DFT results

| Crystal | Case | Method | Remark | Average cation charge from Bader analysis in cation layer 1 [e] | Average cation charge from Bader analysis in cation layer 2 [e] | Average cation charge from Bader analysis in cation layer 3 [e] | Average cation charge from Bader analysis in cation layer 4 [e] | Average cation charge from Bader analysis in cation layer 5 [e] | Average cation charge from Bader analysis in cation layer 6 [e] |
|---|---|---|---|---|---|---|---|---|---|
| tetragonal PbTiO3 (001) (space group P4mm) grown on SrO-terminated SrRuO3(001) and capped by SrO-terminated SrVO3(001), in short circuit | 17 cation planes thick, ending in TiO2, cubic perovskite SrRuO3 and cubic perovskite SrVO3 strained to fit the film, abrupt single-domain model, polarized away from the top interface, reached by spontaneous reversal from the opposite polarity, planes counted from the interface that the polarization points away from | r²SCAN+rVV10 | not checked against measurements | 2.30 | 1.43 | 2.31 | 1.44 | 2.31 | 1.44 |
| short-circuited TiN(111)/Al0.67Sc0.33N(0001)/TiN(111) capacitor with a wurtzite film and Ti-terminated electrodes | 8 cation planes thick, ordered alloy with zigzag chains of the rarer cation, rock-salt TiN strained to fit the film, abrupt single-domain model, polarized from bottom to top, with one added N atom in the top electrode, one per 55 Å², neutral cell, planes counted from the interface that the polarization points away from | r²SCAN+rVV10 | not checked against measurements; the electrode is strained by up to 5.6% | 2.15 | 2.23 | 2.23 | 2.23 | 2.23 | 2.23 |
| short-circuited TiN(111)/Hf0.5Zr0.5O2(001)/TiN(111) capacitor with a polar Pca2_1 film and N-terminated electrodes | 8 cation planes thick, ordered alloy, rock-salt TiN strained to fit the film, abrupt single-domain model, polarization counted from cubic fluorite, with 1/2 O added and 1/2 H added for each outermost cation at its top interface, polarized away from the top interface, planes counted from the interface that the polarization points away from | r²SCAN+rVV10 | not checked against measurements; an electrode reconstructed | 2.66 | 2.66 | 2.67 | 2.67 | 2.67 | 2.67 |
| (001)-oriented polar orthorhombic HfO2 (space group Pca2_1) between short-circuited (110)-oriented tungsten electrodes | 8 cation planes thick, bcc W strained to fit the film, abrupt single-domain model, polarization counted from cubic fluorite, with 1/2 O added and 1/2 H added for each outermost cation at its top interface, polarized away from the top interface, planes counted from the interface that the polarization points away from | r²SCAN+rVV10 | not checked against measurements | 2.61 | 2.65 | 2.65 | 2.65 | 2.66 | 2.66 |
| a shorted capacitor of wurtzite Al0.67Sc0.33N (0001) between Mo(110) electrodes | 8 cation planes thick, ordered alloy with zigzag chains of the rarer cation, at -2% biaxial strain, bcc Mo strained to fit the film, abrupt single-domain model, planes counted from the interface that the polarization points away from | r²SCAN+rVV10 | not checked against measurements; the electrode is strained by up to 6.3% | 2.18 | 2.22 | 2.22 | 2.22 | 2.22 | 2.22 |
| MFM capacitor at 0 V (ferroelectric: Pca21 Hf0.5Zr0.5O2 (111), both electrodes: Pt (111)) | 6 cation planes thick, ordered alloy, fcc Pt strained to fit the film, abrupt single-domain model, polarization counted from cubic fluorite, with 1/2 O added for each outermost cation at its top interface, polarized toward the top interface, planes counted from the interface that the polarization points away from | r²SCAN+rVV10 | not checked against measurements; an electrode reconstructed; the film became distorted at an interface | 2.63 | 2.67 | 2.67 | 2.67 | 2.67 | 2.63 |
| short-circuited RuO2(100)/Hf0.5Zr0.5O2(001)/RuO2(100) capacitor with a polar Pca2_1 film and O-terminated electrodes | 8 cation planes thick, ordered alloy, rutile RuO2 strained to fit the film, abrupt single-domain model, polarization counted from cubic fluorite, with 1 O removed for each outermost cation at its top interface, polarized away from the top interface, planes counted from the interface that the polarization points away from | r²SCAN+rVV10 | not checked against measurements; an electrode reconstructed | 2.57 | 2.67 | 2.67 | 2.67 | 2.67 | 2.67 |
| (001)-oriented polar orthorhombic Hf0.5Zr0.5O2 film (space group Pca2_1) between two short-circuited CoAl(110) electrodes | 8 cation planes thick, ordered alloy, CsCl-type CoAl strained to fit the film, abrupt single-domain model, polarization counted from cubic fluorite, polarized from bottom to top, with one O vacancy in the outermost layer at the bottom interface, one per 79 Å², neutral cell, planes counted from the interface that the polarization points away from | r²SCAN+rVV10 | not checked against measurements; the electrode is strained by up to 6.9% | 2.48 | 2.67 | 2.67 | 2.67 | 2.67 | 2.67 |
| a shorted capacitor of polar (Pca21) Hf0.5Zr0.5O2 (111) between Re(0001) electrodes | 6 cation planes thick, ordered alloy, hcp Re strained to fit the film, abrupt single-domain model, polarization counted from cubic fluorite, planes counted from the interface that the polarization points away from | r²SCAN+rVV10 | not checked against measurements | 2.57 | 2.67 | 2.67 | 2.67 | 2.67 | 2.52 |
| (001)-oriented polar orthorhombic ZrO2 (space group Pca2_1) between short-circuited (110)-oriented molybdenum electrodes | 8 cation planes thick, bcc Mo strained to fit the film, abrupt single-domain model, polarization counted from cubic fluorite, with 1/2 O added for each outermost cation at its top interface, polarized away from the top interface, planes counted from the interface that the polarization points away from | r²SCAN+rVV10 | not checked against measurements | 2.59 | 2.68 | 2.68 | 2.68 | 2.68 | 2.68 |